GaBPAs (P3m1), neutral antisite P on the B sublattice (P_B), simulation box of 36 atoms / DFT (PBEsol) / density of states within about 0.4 eV of the Fermi energy 0.160 states/eV per atom
Fe2CoRh (Fm-3m) / DFT (PBEsol) (remark: doubtful) / density of states within about 0.4 eV of the Fermi energy 0.878 states/eV per atom
ordered Ba0.5Sr0.5 (Pm-3m) / DFT (PBE) / density of states within about 0.4 eV of the Fermi energy 1.521 states/eV per atom / G_VRH 5.50 GPa / E_VRH 13.95 GPa / ΔE_mix vs. Im-3m Sr and Im-3m Ba 2.591 meV/atom / isotropic Poisson ratio (VRH) 0.267
Ti2NbAl9 (P-1), neutral Al vacancy (site 4 of 4), 24-atom cell / revTPSS / density of states within about 0.4 eV of the Fermi energy 0.520 states/eV per atom
LiPd2Sn (Fm-3m), Pt substituting for Pd, 1 in 16 / AM05 / density of states within about 0.4 eV of the Fermi energy 0.404 states/eV per atom
rock-salt InN (Fm-3m), neutral N monovacancy (V_N), simulation box of 32 atoms / WC / density of states within about 0.4 eV of the Fermi energy 0.085 states/eV per atom
TaMoS4 (P-3m1), neutral antisite S on the Mo sublattice (S_Mo), simulation box of 36 atoms / DFT (LDA) (remark: doubtful) / density of states within about 0.4 eV of the Fermi energy 0.432 states/eV per atom
SnGeSi (P3m1), neutral Cu interstitial defect (Cu_i), simulation box of 24 atoms / DFT (r2SCAN) / density of states within about 0.4 eV of the Fermi energy 0.114 states/eV per atom
HfPdBi (I4mm), neutral Hf-on-Bi antisite, 27-atom cell / DFT (r2SCAN) / density of states within about 0.4 eV of the Fermi energy 0.555 states/eV per atom
AuTl2 (I4/mcm) / DFT (PBE) / density of states within about 0.4 eV of the Fermi energy 0.441 states/eV per atom
Hf4Ni7Ge6 (Im-3m), Pd-on-Ni substitution (Pd_Ni) (6-fold site), x_Pd = 7.14% / LDA (VWN) / density of states within about 0.4 eV of the Fermi energy 0.724 states/eV per atom
antiperovskite Sc3InN (Pm-3m) / DFT (PBE) / density of states within about 0.4 eV of the Fermi energy 0.463 states/eV per atom